Calculated properties

Mg2YBiO6 [R3] by DFT (PBEsol) -> mean electron mass 0.47 m_e
BeCu₂GeS₄ [Ama2] by DFT-LDA -> mean electron mass 0.34 m_e
C₁₈H₁₆O₄S₂ [P2₁/c], external pressure of 2 GPa by r2SCAN+D3(BJ) (remark: doubtful: the cell isn't fully relaxed) -> mean electron mass 7.26 m_e
Na₂Ge₄O₉ [Pca2₁] by HISS -> mean electron mass 0.40 m_e
Lu2SSe2 [Immm], -1% uniaxial strain along [001] by r2SCAN meta-GGA -> mean electron mass 0.38 m_e
LaCuF₆ [R3̄m] by PBEsol+SOC -> mean electron mass 1.10 m_e
CdHgZn₃Se₅ [Imm2], +3% biaxial strain in (001), no Poisson relaxation by PBEsol+D3 -> mean electron mass 0.04 m_e
Na₂LiWO₃F₃ [R3] by HLE16 (remark: doubtful) -> mean electron mass 6.92 m_e